r2SCAN gives In2ZnRh4Ni [P4/mmm] a ρ × λ (worst axis) of 21.3 ×10⁻¹⁶ Ω m² and a spin polarization of the current of 55 %.

r²SCAN+rVV10 predicts that Rb2CuFeSe4 [Fddd] has a formation energy from the elements of -0.8 eV per atom.

r2SCAN gives AlFeMn2 [Pmm2] a ρ × λ (worst axis) of 122 ×10⁻¹⁶ Ω m².

r2SCAN gives OsYGeSi [P2_1/m] an electric field gradient Vzz at Y of -2.99 ×10²¹ V/m², a η of the EFG at Y of 0.76, an electric field gradient Vzz at Ge of -13.3 ×10²¹ V/m², a η of the EFG at Ge of 0.24, a Ge NQCC (absolute value) of 63.1 MHz and a highest NQR transition frequency for Ge of 10.5 MHz.

r2SCAN predicts that Pd2RhGe [Fmmm] has an average Bader charge of Pd of -0.20 e, an average Bader charge of Rh of -0.18 e and an average Bader charge of Ge of 0.57 e.

r2SCAN predicts that SnMn3Ta2 [P6_3/mmc] has a G of 93.5 GPa, a Young's modulus E of 228 GPa, a Poisson's ratio of 0.22, a mass density of 11.3 g/cm3, a bulk modulus −V(∂P/∂V) of 134 GPa and a universal anisotropic index of 0.09.

r2SCAN predicts that NbCr3Na3S8 [R-3m] has a V/N of 19 Å³ per atom.

r2SCAN gives La5Ag4In [P4/mmm] a formation energy from the elements of -0.3 eV per atom.